Q: What does HISS give for C34H20F4O2 (P-1) (remark: doubtful)?
A: The harmonic mean of the directional hole effective masses is 1.866 m0.

Task: estimate the r²SCAN result for tau-manganese aluminum.
Answer: a-axis lattice constant 2.717 Å, lattice constant c 3.640 Å, mass density 5.063 g/cm³ and mean distance to the closest neighbouring atom 2.646 Å
When it is measured, a = 2.77, c = 3.54 Å (τ, tetragonally distorted CsCl type). When MnAl (τ (L1_0), P4/mmm) is measured, the density is 5.2 g/cm³.

Task: estimate the r²SCAN result for TaGe2 (P6222).
Answer: c$_{33}$ 423.9 GPa, c$_{44}$ 111.7 GPa, Poisson's ratio (Voigt–Reuss–Hill average) 0.211, v$_L$ (polycrystal) 5.338 km s⁻¹, shear sound speed (polycrystalline) 3.231 km s⁻¹ and Debye temperature from elastic constants 421.7 K

Q: What does r²SCAN give for the Gd-Ni-Pb compound GdNiPb$_2$ (P4/nmm, tetragonal)?
A: The electronic density of states near the Fermi level (within about 0.2 eV) is 0.631 states/eV per atom, the spin polarization near the Fermi level is -13.57 % and the maximum atom-resolved spin moment is 6.842 μB.

Q: What does r²SCAN give for BaInSiF (P4/nmm, tetragonal)?
A: The electronic density of states near the Fermi level (within about 0.2 eV) is 0.100 states/eV per atom.

Q: What does MACE-MPA-0 (machine-learned potential) give for Y3Co3In (Cmcm)?
A: The lowest ω$_{opt}$(Γ) (< 0 if imaginary) is 51.07 cm⁻¹.

Task: estimate the HSE12s result for cubic cadmium(II) selenide (F-43m, cubic) ((110) in-plane biaxial strain of +1.6%).
Answer: calculated E$_{gap}$ 1.47 eV
When unstrained CdSe (zincblende, F-43m) is measured, the band gap is 1.7 eV (300 K).

Task: estimate the PET-OMat-S (machine-learned potential) result for the Ti-Cr-Mo-Fe compound Ti$_4$CrMoFe$_2$ (P4/mmm, tetragonal).
Answer: c$_{44}$ 59.77 GPa, Poisson's ratio (Voigt–Reuss–Hill average) 0.312, v$_L$ (polycrystal) 6.027 km s⁻¹, shear sound speed (polycrystalline) 3.148 km s⁻¹ and Debye temperature from elastic constants 433.9 K

Task: estimate the r²SCAN result for the Au-Al compound Au$_6$Al (R-3, rhombohedral) (20 GPa).
Answer: V/N 15.6 Å³ per atom

Task: estimate the LDA result for CdS (R3m) (at 1.5 GPa).
Answer: calculated E$_{gap}$ 0.93 eV
In experiments on CdS (hexagonal (greenockite)) at ambient pressure, the band gap is 2.42 eV (direct).

Q: What does TPSS give for Ni3In2 (P-3m1) (on the lattice of Au3In2)?
A: The electronic density of states near the Fermi level (within about 0.2 eV) is 0.944 states/eV per atom, the spin polarization near the Fermi level is -33.92 % and the maximum atom-resolved spin moment is 0.623 μB.

Task: estimate the rMS-RPBEl result for BaAu$_2$SnTe$_3$Se (P1, triclinic) (remark: doubtful: it includes the strain energy of another functional's geometry).
Answer: E$_f$ -0.59 eV/atom

Task: estimate the r²SCAN result for the Sc-Ag-Ni-Al compound Sc$_4$Ag$_2$NiAl (R-3m, rhombohedral).
Answer: bulk modulus K 93 GPa

Q: What does r²SCAN give for lead tin selenide (Pb$_5$SnSe$_6$) (P-3m1, trigonal) ((11-20) in-plane biaxial strain of +3%)?
A: The V/N is 30.3 Å³ per atom.

Q: What does HSE06 give for manganese aluminum titanium oxide (MnAl$_2$TiO$_6$) (R3, rhombohedral) ((0001) in-plane biaxial strain of +0.5%) (remark: not the ground state)?
A: The V/N is 9.5 Å³ per atom.

Task: estimate the r²SCAN result for antiperovskite Cu$_4$N.
Answer: V/N 11.2 Å³ per atom